Computed values

Task: estimate the r²SCAN result for a (0001)-oriented MoN surface (No. 194) (top layer a half layer of N, then Mo).
Answer: mean specific surface energy 2.38 J/m² and azimuthally averaged mean surface stress (tensile > 0) -0.3 N/m

Q: What does r²SCAN give for the (001) surface of D023 MnPd3 (I4/mmm) (ending in 2 Pd over MnPd and, on the other side, ending in MnPd over 2 Pd)?
A: The mean specific surface energy is 1.74 J/m² and the azimuthally averaged mean surface stress (tensile > 0) is 1.8 N/m.

Q: What does r²SCAN give for a (010)-oriented Fe2AlB2 MAB phase surface (top layer Fe, then B and, on the other side, top layer Al, then Fe)?
A: The mean specific surface energy is 2.35 J/m² and the azimuthally averaged mean surface stress (tensile > 0) is 1.8 N/m.

Task: estimate the r²SCAN result for a (100)-oriented Y2RhGa3 surface (No. 8) (top layer a half layer of Y, then Y and RhGa and, on the other side, top layer a half layer of Y, then Ga).
Answer: mean specific surface energy 1.47 J/m² and azimuthally averaged mean surface stress (tensile > 0) 1.3 N/m

Q: What does r2SCAN+rVV10 give for a (110)-oriented Ba4TiP4 surface (No. 218) (top layer Ba (out of BaP), then P, Ba, Ba2TiP2, P, Ba, P, BaP, TiP, Ba, BaP and BaP and, on the other side, top layer Ba, then P, Ba, BaP, TiP, Ba, P (out of BaP) and BaP)?
A: The mean specific surface energy is 0.86 J/m², the unoccupied surface-state position below the conduction band edge is 0.30 eV and the azimuthally averaged mean surface stress (tensile > 0) is 0.1 N/m.

Q: What does r²SCAN give for a (100)-oriented Y5MgCu4 surface (No. 123) (top layer MgCu4, then 5 Y and, on the other side, top layer 5 Y, then MgCu4)?
A: The mean specific surface energy is 1.38 J/m² and the azimuthally averaged mean surface stress (tensile > 0) is 0.8 N/m.

Q: What does r²SCAN give for a (110)-oriented CaBe13 surface (No. 226) (top layer CaBe, then Be and, on the other side, top layer Be, then 2 Be)?
A: The mean specific surface energy is 2.33 J/m² and the azimuthally averaged mean surface stress (tensile > 0) is 1.0 N/m.

Task: estimate the r²SCAN result for a (0001)-oriented LaNiCuAl surface (No. 160) (top layer La, then Cu and, on the other side, top layer Ni, then Al).
Answer: mean specific surface energy 1.08 J/m² and azimuthally averaged mean surface stress (tensile > 0) -0.3 N/m

Task: estimate the r²SCAN result for a (001)-oriented TiGeSi surface (No. 43) (top layer a half layer of Si, then Ti and, on the other side, top layer a half layer of Si, then Ge).
Answer: mean specific surface energy 1.71 J/m² and azimuthally averaged mean surface stress (tensile > 0) 0.5 N/m

Q: What does r2SCAN+U give for a (11-2)-oriented MgCr3O9 surface (No. 9) (top layer a half layer of O, then MgO and CrO and, on the other side, top layer O, then O, a half layer of O and CrO)?
A: The mean specific surface energy is 0.38 J/m², the offset of occupied surface levels above the VB edge is 0.46 eV and the azimuthally averaged mean surface stress (tensile > 0) is 0.0 N/m.

Task: estimate the r²SCAN result for a (110)-oriented ordered Hf0.8Ti0.2C surface (No. 87) (top layer HfC, then TiC and, on the other side, top layer HfC, then HfC).
Answer: mean specific surface energy 2.70 J/m² and azimuthally averaged mean surface stress (tensile > 0) 1.0 N/m

Task: estimate the r²SCAN result for the (100) surface of YMn4Al8 (I4/mmm) (ending in Al over Al and 4 Mn and, on the other side, ending in YAl4 over Al).
Answer: mean specific surface energy 1.55 J/m² and azimuthally averaged mean surface stress (tensile > 0) 0.3 N/m